LaRhPF in P4/nmm, La_Rh^0, 32-atom cell by r2SCAN -> average nearest-neighbor outward relaxation at the defect site 0.324 angstrom, largest displacement magnitude among host-lattice atoms 0.338 angstrom